Calculations on non-crystalline Co35W65 (melt-quenched, ferromagnetic initial moments) with PBEsol (remark: not fully relaxed; a learned potential made the glass) yield a density of 16.8 g/cm³.

Calculations on gaseous Hf(SiH3)4 (name: tetrakis(silyl)hafnium) with binary-encounter-Bethe (BEB) theory on G0W0 levels//ωB97X-D3(BJ) (remark: not checked against measurements) yield a peak total electron-impact ionization cross section of 24.9 Å² and an electron energy at the peak of the ionization cross section of 56 eV.

With ωB97X-D3(BJ), we obtain for the encounter complex in the gas-phase protolytic reaction of NbF5 with CH3CH2OH yielding Nb(CH3CH2O)F4 and HF (spin singlet) an entropy at 298 K and 1 bar relative to the separated reactants of -153.4 J/(mol K) and a total Hirshfeld charge on the first reactant's atoms of -0.24 e.

With r2SCAN, we obtain for an H atom (neighbours Zn at 1.70 Å (which has 3 O), Zn at 1.75 Å (3 O); nearest O at 2.68 and 3.06 Å) at an O vacancy holding one H (charge +1; as H on metal; the missing O was bonded to 1 In and 3 Zn; nearest metals Zn at 1.9 Å, Zn at 2.3 Å, Zn at 2.5 Å, In at 2.8 Å and Zn at 3.8 Å) in amorphous In-Ga-Zn oxide (In:Ga:Zn = 2:1:2) (remark: such values missed their lab check, which had only other elements; a learned potential made the glass) a quadrupole coupling C_Q of ²H of -0.037 MHz and a field-gradient asymmetry η of 0.47.

With DLPNO-CCSD(T)/CBS//B3LYP-D4 plus ωB97M-V/SMD solvation, we obtain for the aqueous cleavage of the Si-C bond of SiF3-C≡CH (a cluster model of a low-k film, as made or after a plasma) by OH⁻ (3 additional explicit H₂O, etchant at 1 mol L⁻¹, associative reaction path) (remark: this method missed its lab check; the change with temperature is unreliable) a log10 of the Eyring rate per bond in s⁻¹ (80 °C, 1 mol/L of etchant) of 0.0.

With a mean-field microkinetic model on r2SCAN+rVV10//rev-vdW-DF2 (worse than guessing on published processes), we obtain for the CpMo(CO)2(allyl)/O2 thermal ALD process for Mo on Mo(111) (doses: 10 Pa for 2 s then 100 Pa for 10 s, with 5 s purges) (remark: this model missed its lab check; the growth of metal is probably false, as such processes give oxides; the precursor already loosens a ligand as it lands; the model has no sink for the precursor's carbon, so any that stays limits growth; saturation is unsure, as dense layers rebuild the surface; self-limited growth, with solid MoO2 favoured) a net Mo growth per cycle (300 °C) of 0.37 atoms/nm².

With LC-ωPBE-D3(BJ)/SMD//B3LYP-D4, we obtain for the aqueous cleavage of the Si-O bond of Si(OSi(OH)3)F2-OSi(OH)3 (a cluster model of SiO2) by HF2⁻ (3 additional explicit H₂O, etchant at 1 mol L⁻¹, associative reaction path) (remark: this method missed its lab check; the change with temperature is unreliable) a log10 of the Eyring rate per bond in s⁻¹ (80 °C, 1 mol/L of etchant) of 7.6.

Calculations on the recoil ejection of H from the surface of AlN(0001) with OH on three in four of the top Al atoms and H2O on the rest (primary knock-on atom H in the topmost position, 1 H–O bond to the slab, directed along the normal toward vacuum, 1.00 nm² cell, 0 K) with PBEsol on r2SCAN geometries (remark: not checked against measurements) yield a frozen-atom removal energy (to take neutral H far away with every atom frozen) of 5.61 eV.

With r2SCAN, we obtain for an O atom (bonded to 2 In and 1 Ga; 3.31 Å from the defect) at two interstitial H from a split H2 (charge 0; as one H on metal and a hydroxyl; the metals nearest to either H are In at 1.8 Å, Ga at 2.3 Å, In at 2.7 Å, In at 2.7 Å and In at 2.8 Å) in a-InGaO (In:Ga = 1:1) (remark: not checked against measurements; a learned potential made the glass; with the core hole its sign may differ) an initial-state O 1s binding-energy shift (relative to its element's mean in the defect-free film) of -0.27 eV and an initial-state O 1s binding-energy shift (relative to the same atom without the defect) of -0.01 eV.

With DD-PBE0 on HSE06 geometries, we obtain for Si on Ga's site next to interstitial N in wurtzite GaN (P63mc) (charge +1, spin 1/2, about Cs symmetry, nucleus: Ga with 4 N at 1.93 to 1.95 Å, 4.55 Å from the atom with the most spin, mean of 2 alike) a quadrupole coupling eQVzz/h of ⁶⁹Ga of -5.54 MHz and a net spin on the atom (in its Voronoi cell) of 0.002 electrons.

With r2SCAN, we obtain for an O atom (bonded to 3 In and 1 Zn; to 2 In and 1 Zn without the defect; 3.21 Å from the defect) at an O vacancy (charge +2; the missing O was bonded to 2 In and 2 Zn; nearest metals In at 1.8 Å, Zn at 2.0 Å, Zn at 2.3 Å, In at 3.0 Å and Ga at 3.3 Å) in amorphous oxide with a metal composition of In:Ga:Zn = 2:3:1 (remark: not checked against measurements; a learned potential made the glass; without the cell's charged background, about 0.2 eV higher per unit of positive charge; with the core hole its sign may differ) an initial-state O 1s binding-energy shift (relative to its element's mean in the defect-free film) of 0.17 eV and an initial-state O 1s binding-energy shift (relative to the same atom without the defect) of -0.15 eV.

Calculations on a Pt-on-Zn substitution in MgZn7Se8 (F-43m, #216) (ordered alloy, Wyckoff position 4b, coordinated by 4 Se at an average distance of 2.47 Å) with DD-RSH-CAM yield a zero phonon line (hole capture at charge -1) of 1.97 eV, a relaxation energy (hole capture at charge -1) of 0.23 eV, a mean phonon energy (hole capture at charge -1) of 24 meV, a lower bound on the Huang Rhys factor (hole capture at charge -1) of 9.8, a classical barrier to nonradiative capture (hole capture at charge -1) of 3.25 eV and an emission peak if radiative (hole capture at charge -1) of 1.74 eV.